Calculated properties

formula & space group & system & method & remark & result & experimental value \\
\hline
monoclinic InGa$_{3}$Al$_{3}$P$_{7}$ & Cm & - & rSCAN & doubtful & electron effective mass 0.37 m_0 & - \\
brucite-type H$_{2}$CdO$_{2}$ & - & biaxial ε$_{∥}$ = -2.4%, (0001) plane & PBEsol+D3(BJ) & - & mean electronic dielectric constant ε$_{∞}$ 3.637; long-wavelength index of refraction (isotropic average) 1.907; birefringence (n$_{e}$ − n$_{o}$) -0.189 & unstrained H2CdO2 (P-3m1): refractive index 1.7 (at 589 nm, least principal value) \\
TaVSe5 & I4mm & at 1 GPa & vdW-DF-cx & - & net magnetization 0.0 Bohr magnetons per atom & - \\
trigonal InGa$_{2}$PAs$_{2}$ & P3m1 & uniaxial strain ∥ [11$\bar{2}$0]: +2% & GFN1-xTB (tight binding) & without LO-TO splitting & highest optical phonon frequency at Γ 331 cm-1 & - \\
tetragonal GeTiO$_{3}$ & P4mm & - & HSE & - & computed smallest direct gap 4.017 eV & - \\
cubic InZnH$_{3}$ & Pm$\bar{3}$m & - & GGA-PBE & doubtful: the cell is unstable against strain in DFT & elastic stiffness coefficient c$_{11}$ 26.59 GPa; elastic stiffness coefficient c$_{12}$ 67.92 GPa; elastic stiffness coefficient c$_{44}$ 32.31 GPa & - \\
trigonal MgHg$_{2}$S$_{3}$ & P3m1 & - & HSE06@PBE & - & computed smallest direct gap 1.185 eV & - \\
cubic BAs & - & - & GGA-PBEsol & - & computed band gap 1.1 eV & band gap 1.8 eV (approximate value) \\
GaBiO2Te & I4mm & - & GGA-PBE & - & formation energy from the elements -0.8 eV/atom & - \\
tetragonal ZrGeO$_{4}$ & I$\bar{4}$m2 & pressure: 6 GPa & GGA-PBEsol & - & computed smallest direct gap 3.650 eV & - \\
trigonal Ta$_{3}$Cr$_{3}$C$_{4}$ & P3m1 & - & MACE-MPA-0 (machine-learned potential) & - & bulk modulus K 249 GPa & - \\
cubic ZnCo & Pm$\bar{3}$m & - & WC & - & net magnetization 0.3 Bohr magnetons per atom & - \\
InGa3Te4 & P3m1 & - & rVV10 & without LO-TO splitting & highest optical phonon frequency at Γ 259 cm-1 & - \\
rhombohedral ZrSi$_{5}$C$_{4}$Ge$_{2}$ & R3 & - & mBJ & - & electron effective mass 1.25 m_0 & - \\
GeSe & - & freestanding sheet & AM05 & - & softest optical mode frequency at q = 0 (negative if unstable) 71.64 cm-1 & - \\
antiperovskite MgCCo$_{3}$ & - & nonmagnetic calculation & r²SCAN & doubtful: it includes the strain energy of another functional's geometry & E − E(FM start) 29.17 meV per Co atom & - \\
cubic MgAgZnSi & F$\bar{4}$3m & - & GGA-PBEsol & - & mass per unit volume 5.701 g/cm3; mean NN distance 2.774 Å; lattice parameter along the a axis 6.406 Å; Si-site bond length averaged over the 8 nearest neighbours 2.774 Å & - \\
GaBP2 & P-6m2 & - & GGA-PBE & - & hole effective mass m$_{h}$* harmonically averaged over directions 0.660 m_0 & - \\
trigonal ordered Ga$_{0.75}$Al$_{0.25}$N & P3m1 & - & GGA-PBE & - & volume per atom 12 Å3/atom & - \\
trigonal InBNSb & P3m1 & - & r²SCAN & - & volume per atom 17 Å3/atom & - \\
rhombohedral KInS$_{2}$ & R$\bar{3}$m & +1.5% (0001) biaxial strain, out-of-plane dimension fixed & GGA-PBE & - & computed band gap 1.9 eV & - \\
orthorhombic La$_{2}$WMoN$_{6}$ & Pmm2 & pressure: 5 GPa & SevenNet-0 (machine-learned potential) & - & volume per atom 13 Å3/atom & - \\
trigonal Sn$_{4}$CuAu$_{3}$ & P$\bar{3}$m1 & biaxial ε$_{∥}$ = -2%, (0001) plane & PBE+D3 & doubtful: it includes the strain energy of another functional's geometry & E(ε) − E(0) -3.712 meV per atom & - \\
orthorhombic ordered GaP$_{0.5}$As$_{0.5}$ & Pmn2$_{1}$ & - & GW (G₀W₀@PBEsol) & - & computed smallest direct gap 1.781 eV & GaP0.5As0.5 (alloy, F-43m): smallest direct gap 2.04 eV (polycrystal, 1e+17 carriers per cm³, 300 K, electroreflectance) \\